{"compound": "cubic In2O3", "system": "Os_In defect, charge +2, spin 3/2, on the In site with 6 O at a mean 2.18 Å, about S6 symmetry, nucleus: Os with 6 O at 1.97 to 1.98 Å, part of the defect and with the most spin", "method": "DFT-HSE06", "remark": "transition-metal guests' couplings missed their lab check; the orbital term is left out, and may be large; the isotropic part lacks core polarization; in a test radical the isotropic part was over 25% off the all-electron value", "axial ¹⁸⁹Os hyperfine coupling b (A∥ = a + 2b) [MHz]": 2.80}
{"compound": "MgO", "system": "Os_Mg defect, charge +2, spin 1, about D4h symmetry, nucleus: Os with 6 O at 1.98 to 2.05 Å, part of the defect and with the most spin", "method": "DD-PBE0 on HSE06 geometries", "remark": "transition-metal guests' couplings missed their lab check; the orbital term is left out, and may be large; the isotropic part lacks core polarization", "axial ¹⁸⁹Os hyperfine coupling b (A∥ = a + 2b) [MHz]": 44.6}
{"compound": "monoclinic ZrO2", "space_group": "P21/c", "system": "Os on Zr's site, charge +2, spin 1, about C1 symmetry, nucleus: Os with 7 O at 1.88 to 2.10 Å, part of the defect and with the most spin", "method": "PBEsol on HSE06 geometries", "remark": "transition-metal guests' couplings missed their lab check; the orbital term is left out, and may be large; the isotropic part lacks core polarization", "axial ¹⁸⁹Os hyperfine coupling b (A∥ = a + 2b) [MHz]": 21.7}
{"compound": "monoclinic HfO2", "space_group": "P2_1/c, monoclinic", "system": "Os_Hf defect, charge +2, spin 1, about C1 symmetry, nucleus: Os with 7 O at 1.88 to 2.09 Å, part of the defect and with the most spin", "method": "DD-PBE0 on HSE06 geometries", "remark": "transition-metal guests' couplings missed their lab check; the orbital term is left out, and may be large; the isotropic part lacks core polarization", "axial ¹⁸⁹Os hyperfine coupling b (A∥ = a + 2b) [MHz]": 23.6}
{"compound": "GaN", "system": "Os_Ga defect, charge 0, spin 1/2, about Cs symmetry, nucleus: Os with 4 N at 1.98 to 2.07 Å, part of the defect and with the most spin", "method": "DFT-HSE06", "remark": "transition-metal guests' couplings missed their lab check; the orbital term is left out, and may be large; the isotropic part lacks core polarization; in a test radical the isotropic part was over 25% off the all-electron value", "axial ¹⁸⁹Os hyperfine coupling b (A∥ = a + 2b) [MHz]": 91.4}
{"compound": "rutile TiO2", "space_group": "P42/mnm", "system": "Os on Ti's site, charge +1, spin 3/2, about D2h symmetry, nucleus: Os with 6 O at 1.94 to 1.96 Å, part of the defect and with the most spin", "method": "DFT-HSE06", "remark": "transition-metal guests' couplings missed their lab check; the orbital term is left out, and may be large; the isotropic part lacks core polarization; in a test radical the isotropic part was over 25% off the all-electron value", "axial ¹⁸⁹Os hyperfine coupling b (A∥ = a + 2b) [MHz]": -1.60}